DFT results

When phosphorus on the oxygen site in ZnO (zinc oxide) (net magnetization 1 μB (q = +6), 0 μB (q = +5)) is calculated with HSE06 (remark: it has rearranged away from the named sites; the same atoms are lower as another defect; an unsure charge correction; such energies were too low in their lab check), the vertical emission energy for radiative electron capture at charge state +6 is 1.50 eV and the E_abs for hole photoemission to the valence band from q = +6 (vertical) is 1.04 eV.

We ran ωB97M-V//r2SCAN+rVV10 on the reaction GaCl3(NMe3)* + 3 H* (on O) → Ga vacancy holding 3 H + GaCl3(NMe3)(g) at a top Ga atom (originally bonded to 3 O) on clean (010) facet of β-Ga₂O₃ (surface unit cell of 1.37 nm²) (remark: not checked against measurements; a state may be metastable; the surface is metastable, as it has a lower form) and found that its energy to desorb the etch product is 2.89 eV.

When the Sn-doped Σ5 (001) twist grain boundary of fcc Rh (solute coverage 1.38 atoms/nm²) is calculated with PBEsol (remark: the same calculation in r2SCAN missed its lab check), the segregation energy at the most stable site, relative to the most stable site in bulk Rh (negative = bound) is -0.61 eV.

We ran r²SCAN on an In atom (neighbours O at 2.06, 2.14, 2.14 and 2.27 Å; H at 1.81 Å; nearest metal Zn at 3.00 Å; 1.81 Å from the defect) at an O vacancy holding one H (charge 0; as H on metal; the missing O was bonded to 3 In; nearest metals In at 2.1 Å, In at 2.2 Å, In at 2.8 Å, In at 3.5 Å and Zn at 3.6 Å) in amorphous In-Zn-O with In:Zn = 1:5 (remark: not checked against measurements; a learned potential made the glass; it may ionize in a larger cell; this method's Ga and In couplings were 30 to 70% too small in two measured radicals; the isotropic part lacks core polarization; this form is never the stable one in HSE06) and found that its ¹¹⁵In isotropic hyperfine coupling constant is -27.3 MHz, its principal value of A(¹¹⁵In) with the smallest magnitude is -15.3 MHz, its intermediate-magnitude principal value of the ¹¹⁵In hyperfine tensor is -32.7 MHz and its ¹¹⁵In hyperfine coupling tensor principal component (largest in magnitude) is -34.0 MHz.

When a Zn atom (neighbours O at 1.89, 1.95, 1.95 and 2.02 Å; nearest metal Zn at 2.75 Å) in amorphous Ga-Zn-O with Ga:Zn = 1:2 (quenched structure 7, no defects) is calculated with HSE06 ΔSCF on r2SCAN geometries (remark: not checked against measurements; a learned potential made the glass), the Zn 2p core-level binding energy shift relative to the Zn average in the defect-free film is 0.18 eV.

We ran LC-ωPBE-D3(BJ)/SMD//B3LYP-D4 with no outer waters and a literature proton hydration energy on [La(NO₃)(H₂O)₇]2+ = [La(NO₃)(OH)(H₂O)₆]+ + H+ (aqueous) (ligand, in any protonation state: nitrate) (remark: the same calculation in ωB97M-V/SMD missed its lab check; the method's mean absolute error on like measurements is 4.1 log units) and found that its acid ionization constant (pK_a) at 25 °C is 13.7.

When the reaction acac* → CH3C(CH)O* + CH3CO* on Cu(111) (acac: acetylacetonate) is calculated with harmonic transition-state theory on RPBE//rev-vdW-DF2, the decadic logarithm of the forward rate coefficient in s⁻¹ at 300 °C is -0.5.

We ran HSE06 on a defect pair of lanthanum on the hafnium site and fluorine on the oxygen site in monoclinic hafnium oxide (charge -1, spin 1/2, on the O site with 3 Hf at a mean 2.08 Å, about C1 symmetry, nucleus: La with 6 O at 2.22 to 2.43 Å and 1 F at 2.34 Å, part of the defect, 4.23 Å from the atom with the most spin) (remark: hardly checked against measurements for such a metal; this charge is never the stable one; the isotropic part lacks core polarization) and found that its smallest-magnitude principal value of the HFC tensor A(¹³⁹La) is -0.10 MHz, its middle eigenvalue of the ¹³⁹La hyperfine interaction tensor (ordered by absolute value) is -0.49 MHz and its eigenvalue of the ¹³⁹La hyperfine interaction tensor with the largest absolute value is -0.58 MHz.

When CH₃CHCHC* dissociation to CH₂CHCHC* + H* at the (0001) surface of cobalt is calculated with rev-vdW-DF2, the d_TS(C-H), breaking bond is 1.49 Å, the magnitude of the TS imaginary frequency with the slab atoms held fixed is 913 cm^-1, the net adsorbate charge at the transition state from Bader analysis is -0.80 e and the E_ZPE(TS) − E_ZPE(IS) is -0.15 eV.

When a defect pair of nitrogen on the oxygen site and hafnium on the silicon site in α-quartz silica (space group P3₂21) (charge +2, spin 1/2, about C1 symmetry, nucleus: Hf with 5 O at 1.87 to 2.47 Å and 1 N at 2.15 Å, part of the defect, 2.15 Å from the atom with the most spin) is calculated with HSE06, the atomic spin population (Voronoi partitioning) is 0.005 electrons, the net s-electron spin within the atom's projector augmented-wave sphere is -0.001 electrons and the d-orbital spin population in the atom's PAW sphere is 0.001 electrons.

We ran DD-r2SCAN on a defect pair of the arsenic vacancy and a gallium-on-arsenic antisite defect in GaAs (gallium arsenide) (total magnetization (μB): 1 for q = -2, 0 for q = -3, metastable minimum for q = -2) (remark: one charge is never the lowest (negative U); the same atoms are lower as another defect; such values missed their lab check) and found that its luminescence band width at 0 K for capture of an electron by the defect with charge -2 is 0.14 eV and its emission FWHM at 0 K for hole capture in charge state -3 is 0.10 eV.

When Gaᵢ migration in Ta₂C (tantalum hemicarbide) (space group P3̄m1) is calculated with r²SCAN, the Bader charge on Ga at the saddle point is -1.00 e, the Ga magnetic moment at the saddle point is 0 μ_B, the transition-state relaxation volume is 22.6 Å³ and the shortest Ga-Ta interatomic distance at the saddle point is 2.15 Å.

We ran rev-vdW-DF2 on MoCp(CO)2(NO) adsorbed on Mo(321) precovered with 10.8 O per nm² (1.67 nm² surface supercell) (remark: this method missed its lab check on clean surfaces) and found that its surface binding energy of the adsorbate, E_b (negative if bound) is -3.13 eV.

We ran PBEsol on HSE06 geometries on a defect pair of a zinc-on-gallium antisite defect and tin on the gallium site in InGaZnO₄ (IGZO) (space group P2/m) (Ga and Zn ordered in rows, charge +1, spin 1/2, about C1 symmetry, nucleus: Zn with 4 O at 1.95 to 2.11 Å, part of the defect, 2.11 Å from the atom with the most spin) and found that its ⁶⁷Zn electric quadrupole coupling e²qQ/h is 16.8 MHz and its atomic spin population (Voronoi partitioning) is 0.003 electrons.

When a C atom (bonded to 4 Si at 1.86 to 1.90 Å; 2.3 Å from the defect's centre; 3.7 Å into the 4H-SiC from the interface) at interstitial H (charge -1; 5.5 Å into the 4H-SiC from the interface) in a stack of SiO₂ on (11̄00) 4H-SiC is calculated with PBEsol ΔSCF on HSE06 geometries (remark: atoms' shifts narrowly missed their lab check; one small model of the interface), the C 1s binding energy shift with respect to the same atom without the defect is -0.68 eV, the initial-state part of the defect-induced C 1s BE shift (same atom, with vs. without the defect) is -0.67 eV and the final-state (screening) contribution to the C 1s binding energy shift relative to the same atom in the defect-free structure is -0.01 eV.

When a free-standing (0001) film of 4 cation layers cut from hexagonal (P-3m1) La2O3 (indexed on a 3.9 × 3.9 × 6.1 Å cell, 2×2 cell, with 3 NH3 taken up on each face per 53 Å² cell) is calculated with r2SCAN+rVV10 (remark: not checked against measurements; the lowest empty level may be a vacuum state; sensitive to the arrangement of H; the k-mesh can miss a band edge), the average electron affinity (EA) of the top and bottom surfaces is 0.52 eV and the calculated bandgap energy (counting any surface states) is 3.48 eV.